Crystal  System  Theory  Remark  Mean formation energy per adsorbate (16.2 per nm², against NH3(g) and H2(g)) [eV]
NH adsorbate layer on the Si termination of C49-TiSi2(021) (axis convention a < c < b)  periodic surface cell of 1.36 square nanometres  optB88-vdW//rev-vdW-DF2  not checked against measurements; the surface itself rearranges; a forced packing, past saturation  -0.34